First-principles data

Formula  System  Method  Remark  Mean nearest-neighbour distance of boron [Å]  Displacement Δr of B relative to the host lattice site [Å]  Mean NN distance dNN of the replaced atom (undoped host) [Å]
InAs:B (F-43m, N_B = 2.8×10²⁰ cm⁻³, 1.56% of In sites)  periodically repeated neutral dopants, r2SCAN+rVV10 lattice constants of the pristine host, site symmetry -43m  r²SCAN  not checked against measurements  2.190  0.00  2.634